We ran B2GP-PLYP-D3(BJ)//ωB97X-D3(BJ) on gaseous Ru(cod) (name: (1,5-cyclooctadiene)ruthenium) (remark: not checked against measurements) and found that its vertical ionization potential is 6.41 eV and its adiabatic ionization potential is 6.34 eV.

When gaseous SiMe3(OAc) (name: (acetato)trimethylsilane) is calculated with B2GP-PLYP-D3(BJ)//ωB97X-D3(BJ) (remark: not checked against measurements), the vertical ionization potential is 10.23 eV and the adiabatic ionization potential is 8.96 eV.

We ran B2GP-PLYP-D3(BJ)//ωB97X-D3(BJ) on gaseous MoI3 (name: molybdenum triiodide) (remark: not checked against measurements; spin-contaminated) and found that its vertical ionization potential is 7.92 eV.

We ran PBE0-D3(BJ)//ωB97X-D3(BJ) on gaseous IrBr2 (name: iridium dibromide) (remark: not checked against measurements) and found that its vertical ionization potential is 9.44 eV, its vertical EA is 2.95 eV, its EA_ad is 3.03 eV and its anion VDE is 3.16 eV.

We ran CCSD(T)//ωB97X-D3(BJ) on gaseous GaMe(vinyl) (name: methyl(vinyl)gallium) (remark: not checked against measurements) and found that its vertical ionization potential is 7.08 eV, its adiabatic ionization potential is 6.02 eV, its vertical EA is 0.72 eV, its EA_ad is 1.20 eV and its anion VDE is 1.53 eV.

We ran r2SCAN-D4//ωB97X-D3(BJ) on gaseous AlH3(NHMe2) (name: (dimethylamine)trihydridoaluminium) (remark: not checked against measurements) and found that its vertical ionization potential is 9.47 eV and its adiabatic ionization potential is 8.46 eV.

When gaseous PdBr2 (name: palladium dibromide) is calculated with B2GP-PLYP-D3(BJ)//ωB97X-D3(BJ) (remark: not checked against measurements; spin-contaminated), the vertical ionization potential is 10.12 eV.

When gaseous CH2NMe2 (name: dimethylaminomethyl radical) is calculated with r2SCAN-D4//ωB97X-D3(BJ) (remark: not checked against measurements), the vertical ionization potential is 6.41 eV.

When gaseous CHF2CF2CH2F (name: 1,1,2,2,3-pentafluoropropane) is calculated with ωB97M-V//ωB97X-D3(BJ) (remark: unsure, as CCSD(T) disagrees), the vertical ionization potential is 12.34 eV.

We ran PBE0-D3(BJ)//ωB97X-D3(BJ) on gaseous B(SH) (name: (sulfanyl)boron) (remark: not checked against measurements) and found that its vertical ionization potential is 9.08 eV, its adiabatic ionization potential is 8.93 eV, its vertical EA is 0.34 eV, its EA_ad is 0.65 eV and its anion VDE is 0.77 eV.

When gaseous Zn(tBu)2 (name: bis(tert-butyl)zinc) is calculated with B2GP-PLYP-D3(BJ)//ωB97X-D3(BJ), the vertical ionization potential is 7.73 eV.

We ran CCSD(T)//ωB97X-D3(BJ) on gaseous CuH2 (name: copper dihydride) (remark: not checked against measurements) and found that its vertical ionization potential is 9.54 eV, its adiabatic ionization potential with rearrangement of the cation is 6.52 eV, its vertical EA is 1.78 eV, its EA_ad is 2.59 eV and its anion VDE is 2.87 eV.

We ran ωB97M-V//ωB97X-D3(BJ) on gaseous CoF4 (name: cobalt tetrafluoride) (remark: not checked against measurements) and found that its vertical ionization potential is 14.69 eV, its vertical EA is 5.27 eV, its EA_ad is 5.73 eV and its anion VDE is 6.19 eV.

When gaseous HfOCl2 (name: dichlorooxohafnium) is calculated with ωB97M-V//ωB97X-D3(BJ) (remark: not checked against measurements), the vertical ionization potential is 11.06 eV, the adiabatic ionization potential is 10.28 eV, the vertical EA is 2.02 eV, the EA_ad is 2.08 eV and the anion VDE is 2.24 eV.

We ran ωB97M-V//ωB97X-D3(BJ) on gaseous Ge(O)H (name: hydridooxogermanium) (remark: not checked against measurements; spin-contaminated) and found that its vertical ionization potential is 9.84 eV.

When gaseous GeHI (name: iodogermylene) is calculated with r2SCAN-D4//ωB97X-D3(BJ) (remark: this method's mean absolute error is over its lab check's limit), the vertical ionization potential is 8.86 eV.

When gaseous acac (name: the neutral radical of the acetylacetonato ligand) is calculated with ωB97M-V//ωB97X-D3(BJ) (remark: not checked against measurements), the vertical ionization potential is 9.77 eV, the adiabatic ionization potential with rearrangement of the cation is 8.28 eV, the vertical EA is 2.45 eV and the anion VDE is 2.96 eV.

We ran ωB97M-V//ωB97X-D3(BJ) on gaseous SiCl2(NH2)2 (name: diaminodichlorosilane) (remark: not checked against measurements) and found that its vertical ionization potential is 10.37 eV and its adiabatic ionization potential is 9.45 eV.

When gaseous InH2F (name: fluorodihydridoindium) is calculated with PBE0-D3(BJ)//ωB97X-D3(BJ) (remark: not checked against measurements), the vertical ionization potential is 11.14 eV, the adiabatic ionization potential with rearrangement of the cation is 8.08 eV, the vertical EA is 0.37 eV, the EA_ad is 0.90 eV and the anion VDE is 1.75 eV.

We ran r2SCAN-D4//ωB97X-D3(BJ) on gaseous Ir(C2H4)(CO) (name: carbonyl(ethylene)iridium) (remark: not checked against measurements) and found that its vertical ionization potential is 8.03 eV, its adiabatic ionization potential is 7.68 eV, its vertical EA is 1.14 eV, its EA_ad is 1.77 eV and its anion VDE is 1.97 eV.

When gaseous MnCl(CO)4 (name: tetracarbonylchloromanganese) is calculated with B2GP-PLYP-D3(BJ)//ωB97X-D3(BJ) (remark: not checked against measurements; the double hybrid and the other functionals disagree), the vertical ionization potential is 9.79 eV.

When gaseous CF2BrI (name: bromodifluoroiodomethane) is calculated with PBE0-D3(BJ)//ωB97X-D3(BJ), the vertical ionization potential is 9.90 eV and the adiabatic ionization potential is 9.73 eV.

When gaseous InEt(hmds) (name: (bis(trimethylsilyl)amido)(ethyl)indium) is calculated with r2SCAN-D4//ωB97X-D3(BJ) (remark: not checked against measurements), the vertical ionization potential is 6.61 eV, the adiabatic ionization potential is 5.65 eV, the vertical EA is 1.13 eV, the EA_ad is 1.78 eV and the anion VDE is 2.10 eV.

We ran r2SCAN-D4//ωB97X-D3(BJ) on gaseous NBr2 (name: nitrogen dibromide) (remark: not checked against measurements) and found that its vertical ionization potential is 9.64 eV, its adiabatic ionization potential is 9.57 eV, its vertical EA is 1.61 eV, its EA_ad (anion is a loosely bound fragment complex) is 2.33 eV and its anion vertical detachment energy (anion consists of loosely bound fragments) is 3.94 eV.

We ran ωB97M-V//ωB97X-D3(BJ) on gaseous ZnMe(iPr) (name: isopropyl(methyl)zinc) and found that its vertical ionization potential is 8.65 eV.

When gaseous CFBrI (name: bromofluoroiodomethyl radical) is calculated with CCSD(T)//ωB97X-D3(BJ) (remark: not checked against measurements), the vertical ionization potential is 8.42 eV, the vertical EA is 1.06 eV, the EA_ad is 2.45 eV and the anion VDE is 3.37 eV.

When gaseous Mo(CO)(PMe3) (name: carbonyl(trimethylphosphine)molybdenum) is calculated with B2GP-PLYP-D3(BJ)//ωB97X-D3(BJ) (remark: not checked against measurements; spin-contaminated), the vertical ionization potential is 6.13 eV, the adiabatic ionization potential is 5.67 eV and the vertical EA is 0.53 eV.

We ran PBE0-D3(BJ)//ωB97X-D3(BJ) on gaseous PdCp(NH2) (name: amido(cyclopentadienyl)palladium) (remark: not checked against measurements) and found that its vertical ionization potential is 7.36 eV, its adiabatic ionization potential is 6.99 eV, its vertical EA is 0.90 eV and its AEA with rearrangement upon electron attachment is 1.57 eV.

When gaseous SiH2(nBu) (name: butyldihydridosilicon) is calculated with PBE0-D3(BJ)//ωB97X-D3(BJ) (remark: not checked against measurements), the vertical ionization potential is 7.91 eV, the adiabatic ionization potential is 6.65 eV, the vertical EA is 0.51 eV and the anion VDE is 1.59 eV.

We ran ωB97M-V//ωB97X-D3(BJ) on gaseous AlMe(OH2) (name: aqua(methyl)aluminium) (remark: not checked against measurements) and found that its vertical ionization potential is 6.86 eV and its adiabatic ionization potential is 6.58 eV.

We ran ωB97M-V//ωB97X-D3(BJ) on gaseous Mg(vinyl)Cl (name: chloro(vinyl)magnesium) (remark: not checked against measurements) and found that its vertical ionization potential is 9.97 eV, its adiabatic ionization potential is 9.00 eV, its EA_ad is 0.52 eV and its anion VDE is 1.17 eV.

We ran PBE0-D3(BJ)//ωB97X-D3(BJ) on gaseous ZrBr (name: zirconium monobromide) (remark: a ground state's spin is unsure) and found that its vertical ionization potential is 6.69 eV.